Simulation summary

Crystal & Space group & System & Method & Remark & Result \\
\hline
beta-Si3N4 & P63/m & B_Si–Si_N pair, N site in a shell of 3 Si, mean radius 1.73 Å, charge states +2 and +1 with net moments of 0 μB and 1 μB respectively & DD-r2SCAN & such values missed their lab check & emission bandwidth at 0 K for electron capture by a center of charge +2 0.64 eV; free-to-bound emission linewidth at 0 K (hole capture in charge state +1) 0.54 eV \\
GaN & - & Cd_Ga–Cd_Ga pair, minimum-energy configuration at every charge state & DFT-r2SCAN & not checked against measurements & lowest of the three principal elastic dipole components, charge -1, Fermi level pinned to the VBM (positive = lattice dilation) 16.7 eV; P_2 (principal elastic dipole components ordered P_1 ≤ P_2 ≤ P_3, positive = expansive), q = -1, E_F = E_VBM 21.3 eV; highest elastic dipole principal value for the defect with charge -1, Fermi level at the top of the valence band (expansion positive) 23.2 eV \\
interstitial H in the HfO2/Ge(001) interface region & - & 1.4 Å into the amorphous HfO2 from interface 2, the lower (001) face of Ge against HfO2, bonded to 1 O at charge +1, bonded to 2 Hf at charge -1, Fermi level at the VBM of Ge, against H2 molecules & DFT-HSE06 & one site in one model; includes a wider rearrangement of the stack; its depth differs with its charge; not checked against measurements & defect formation energy E_f for q = -1 2.78 eV \\
Ga_Cd-doped wurtzite CdS (P63mc, 1.39% of Cd sites, 2.8×10²⁰ cm⁻³) & - & neutral dopants in a periodic supercell, lattice constants fixed at the undoped r2SCAN+rVV10 values, without SOC & DFT-r2SCAN & not checked against measurements & Fermi level position above the conduction band edge of the undoped host in the rigid-band approximation (RBA) at the same electron count 0.679 eV; Fermi-level density of states N(E_F) for the same number of electrons in rigid host bands 8.2e+20 per eV per cm³ \\
(1-102)-oriented α-phase Al2O3 (initially adsorbate-free) with 2 F substituted per O removed, at 4.1 O removed per nm² & - & 1.22 nm² surface cell & r2SCAN+rVV10 & a rebuilt layer, which a real surface needn't reach & mean Bader charge per added fluorine atom bonded to 2 Al -0.90 e; d(F-Al), mean for added F bonded to 2 Al 1.829 Å \\
gas-phase abstraction Sc(Me-amd)3 + CH3 → Sc(CH3NC(CH2)NCH3)(Me-amd)2 + CH4 & - & Me-amd: N,N'-dimethylacetamidinate & transition-state theory with Eckart tunneling on PW6B95-D3(BJ)//ωB97X-D3(BJ) & not checked against measurements & common logarithm of the high-pressure limiting rate coefficient in cm³ molecule⁻¹ s⁻¹ at 100 °C -17.1; common logarithm of the high-pressure limiting rate coefficient in cm³ molecule⁻¹ s⁻¹ at 200 °C -16.4; common logarithm of the high-pressure limiting rate coefficient in cm³ molecule⁻¹ s⁻¹ at 300 °C -15.9; common logarithm of the high-pressure limiting rate coefficient in cm³ molecule⁻¹ s⁻¹ at 400 °C -15.5 \\
a-SiOₓ (x = 1.75, Si40O70 model) & - & one triplet O2 molecule, at one cell's bottleneck, in a ring of 7 Si and 7 O atoms, centred 1.9 Å from the nearest atom of the undisturbed glass, closest contact O to O 2.48 Å, at the transition state & r2SCAN+rVV10 & the glass is a bond-switching model; the search can miss sites where the gas takes an electron or reacts & maximum guest harmonic frequency in the frozen-host approximation 1610 cm^-1; 2nd highest harmonic frequency from the guest-only partial Hessian 290 cm^-1; 3rd largest harmonic wavenumber of the guest species with the host immobilized 250 cm^-1; 4th highest harmonic frequency from the guest-only partial Hessian 170 cm^-1; 5th highest harmonic frequency from the guest-only partial Hessian 160 cm^-1 \\
InP & F-43m & ordered substitutional alloy with Ge occupying 1/8 of the In sites, electrically neutral F-43m cell of In7GeP8, shear loading along [11-2] on (111), fully relaxed apart from the imposed shear & DFT-r2SCAN & - & separation of the indium–phosphorus neighbours most extended by the load when sheared to 17.5% strain 2.569 Å; separation of the indium–phosphorus neighbours most extended by the load when sheared to 21% strain 2.579 Å; separation of the indium–phosphorus neighbours most extended by the load when sheared to 24.5% strain 2.592 Å; separation of the indium–phosphorus neighbours most extended by the load when sheared to 28% strain 2.607 Å; separation of the indium–phosphorus neighbours most extended by the load when sheared to 31.5% strain 2.629 Å; separation of the indium–phosphorus neighbours most extended by the load when sheared to 35% strain 2.660 Å \\
2×1-reconstructed Si(100) surface with each dimer atom capped by a single hydrogen atom & - & reaction Si-H* + Ge(OEt)4 → Si-Ge(OEt)3* + EtOH (ligand exchange on a hydrogen-ended surface), 1.18 nm² supercell & transition-state theory on HSE06-D3(BJ)//r2SCAN+rVV10 with a ωB97M-V cluster correction & not checked against measurements; crowded by its periodic images & log_10 k(100 °C) for barrier crossing by the adsorbed reactant (k in s⁻¹) -9.6; log_10 k(200 °C) for barrier crossing by the adsorbed reactant (k in s⁻¹) -4.8; log_10 k(300 °C) for barrier crossing by the adsorbed reactant (k in s⁻¹) -1.7; log_10 k(400 °C) for barrier crossing by the adsorbed reactant (k in s⁻¹) 0.4 \\
Ru(0001) + 1/4 ML O (hcp hollows, 2×2) & - & band of the C-H stretch of CH bonded to two C and Ru (10 modes per cell) at the reacting site after the step RuCp2 → Ru(C5H5)* + C5H5*, cell area 1.0 nm² & rev-vdW-DF2 & such values missed their lab check in r2SCAN+rVV10; another conformer than in r2SCAN+rVV10; the product may have lower forms & intensity-weighted centroid of the harmonic frequencies 3140 cm^-1 \\
amorphous ternary oxide containing indium and zinc in a mole ratio of 1 to 3 & - & Zn atom (bonded to 4 O at 1.95 to 1.99 Å), defect-free quenched configuration #6 & HSE06 on r2SCAN geometries & such values missed their lab check; a learned potential made the glass; the sign means little, as η is near 1 & nuclear quadrupole coupling constant C_Q of ⁶⁷Zn 12.1 MHz \\
amorphous In-Ga oxide (In:Ga = 1:2) & - & O atom (bonded to 2 In and 1 Ga at 1.84 to 2.12 Å), defect-free, quenched sample 4 & HSE06 on r2SCAN geometries & such values missed their lab check; a learned potential made the glass & ¹⁷O NMR quadrupolar coupling parameter C_Q 6.07 MHz \\
the second intermediate in the aqueous cleavage of the Si-H bond of SiH2(NH2)-H (a cluster model of hydrogen-rich nitride or polysilazane) by HF & - & 3 further explicit waters, etchant at 1 mol/L, associative path; at this point: adduct & B3LYP-D4/C-PCM & - & Si–H(leaving group) distance 1.510 Å \\
InGaZnO4 & P2/m & N_O–Sn_In pair, ordered cation sublattice, In site [6 O, avg. 2.19 Å] and O site [1 Ga + 3 In, avg. 2.15 Å], net moment 1 μB (charge +3) and 2 μB (charge +2), charge +2 in a metastable configuration & DFT-HSE06 & it has rearranged away from the named sites; one charge is never the lowest (negative U); the pair isn't bound at some charges; from an extrapolated curve; such values missed their lab check & Franck–Condon shift d_FC in charge state +2, from the geometry of charge state +3 0.96 eV \\
fluorinated (111) surface of cubic bixbyite In2O3, 3.4 F atoms/nm² & - & ligand transfer F* + HBr → Br* + HF, which hands Br to a top In atom (originally bonded to 3 O and 3 F), 1.78 nm² surface cell & r2SCAN+rVV10 & not checked against measurements & energy of the most stable bound state found, relative to the separated reactants -1.98 eV; reaction energy from the most strongly bound state found to the separated products 1.13 eV \\
zircon-type HfSiO4 & - & N_O–H_i pair, minimum-energy configuration at every charge state & DFT-HSE06 & not checked against measurements & change in defect formation energy at -1.5% volumetric strain under hydrostatic deformation, charge state 0 68 meV; change in defect formation energy at +1.5% volumetric strain under hydrostatic deformation, charge state 0 -66 meV; E_form(ε_biax = -2%) − E_form(ε_biax = 0), (001) plane, q = 0 136 meV; E_form(ε_biax = +2%) − E_form(ε_biax = 0), (001) plane, q = 0 -113 meV; E_form(ε = -1%) − E_form(ε = 0), uniaxial σ ∥ [100], q = 0, lowest-energy orientation 11 meV; E_form(ε = +1%) − E_form(ε = 0), uniaxial σ ∥ [100], q = 0, lowest-energy orientation -48 meV \\
HfZrO4 & Pc & V_O–V_Zr pair, O position, neighbour shell 2 Hf + 2 Zr averaging 2.19 Å, spin moment 0 μB at q = +2, 1 μB at q = +1, metastable at q = +1 & DD-r2SCAN & a lower electronic state was found; one vibration describes it poorly; such values missed their lab check & Huang–Rhys factor in charge state +2, starting from the geometry of charge state +1 32; effective phonon energy at charge +2, +2/+1 configuration coordinate 80 meV; Huang–Rhys factor in charge state +1, starting from the geometry of charge state +2 130; effective phonon energy at charge +1, +2/+1 configuration coordinate 31 meV \\
clean Si(001)-(2×1) & - & reaction Ge2H6(g) → Ge2H5* + H* (dissociative adsorption) at the two atoms of one dimer (bare Ge and bare Ge), 2.36 nm² surface cell & r2SCAN+rVV10 & - & ΔZPE‡ (transition state minus adsorbed state) -0.04 eV; ΔE_ZPE of adsorption, prior to reaction -0.02 eV \\
amorphous SiO2 with 4.1 nm⁻² Si-CH3 & - & one impact of a neutral 25 eV Kr atom, incident along the normal, aimed at a point 0.1 Å from the highest Si atom, on a line that passes 1.28 Å from H 1.7 Å above the top and 1.40 Å from C 0.8 Å above the top, slab at 0 K, at the moment of the greatest force on the projectile & r2SCAN molecular dynamics & the total energy wasn't well conserved; one trajectory, not a mean; a learned potential made the glass & projectile KE 7.46 eV \\
V_Ga near the Al2O3/In0.5Ga0.5As(110) interface & - & 9.1 Å into In0.5Ga0.5As from interface 2, lower (110) face of In0.5Ga0.5As against Al2O3, site bonded to 4 As & HISS & one site in one model; the same calculation in HSE06 missed its lab check & effective U for charge state -2 0.25 eV \\
gas-phase reaction Nb(CH3O)5 + HCOOH → Nb(CH3O)4(HCOO) + CH3OH & - & - & ωB97X-D3(BJ) & - & entropy of reaction at 298 K and 1 bar -17.7 J/(mol K); change in zero-point energy on reaction 0.9 kJ mol⁻¹ \\
bilayer α-In2Se3-type In2S3 with neither fourfold side at the interface, sliding from AbBcA BaCcB to AbBcA CbAaC stacking & - & under 4 GPa of vertical compressive stress, atomic planes lettered upward, capitals mark anions & DFT (LDA) & not checked against measurements; a layer's own planes slip at some shifts, so it may keep its form only by symmetry & lattice const. (fixed to the 1L value) 3.824 Å; change in the vacuum-to-vacuum electric potential difference, top minus bottom -76.1 mV; switchable P_2D (half the absolute change in vertical dipole per area) 0.337 pC/m \\
thermal Ir ALD on Ir(211) (Ir(acac)3 + SiH4) & - & doses: 10 Pa for 2 s then 100 Pa for 10 s, with 5 s purges, acac: acetylacetonate & a mean-field microkinetic model on RPBE//rev-vdW-DF2 (worse than guessing on published processes) & this model missed its lab check; every site acts as a step edge in the model; the model has no sink for the precursor's carbon, so any that stays limits growth; no growth of Ir, with solid Ir3Si4 favoured; that may be false, as this functional puts deposition too far uphill & net number of Ir atoms deposited per unit area per cycle at 100 °C 0.00 atoms/nm²; net number of Ir atoms deposited per unit area per cycle at 200 °C 0.00 atoms/nm²; net number of Ir atoms deposited per unit area per cycle at 300 °C 0.00 atoms/nm²; net number of Ir atoms deposited per unit area per cycle at 400 °C 0.00 atoms/nm² \\
fluorinated monoclinic HfO2(-111), with 18.3 F per nm² & - & C atom (bonded to 3 H and N; one of 6 alike) of intact adsorbed ZrCp(NMe2)3, coverage 0.76 per nm² & HSE06 ΔSCF on r2SCAN+rVV10 geometries & not checked against measurements; the surface is metastable, as it has a lower form; partly dissociated, with a bond stretched by over 18%; a bond of the surface opens & C 1s XPS peak shift on the binding-energy scale, referenced to the C site bonded to 3 H and N in the gas-phase ZrCp(NMe2)3 precursor 1.50 eV \\